Q: What does PBEsol on HSE06 geometries give for $\mathrm{S_{N}}$–$\mathrm{Si_{Al}}$ in wurtzite aluminum nitride (charge +1, spin 1/2, about Cs symmetry, nucleus: Al with 4 N at 1.87 to 1.90 Å, 4.94 Å from the atom with the most spin, mean of 2 alike) (remark: the isotropic part lacks core polarization)?
A: The ²⁷Al Fermi contact coupling A$_{iso}$ is 28.2 MHz and the ²⁷Al anisotropic hyperfine constant b (A∥ = a + 2b) is 1.10 MHz.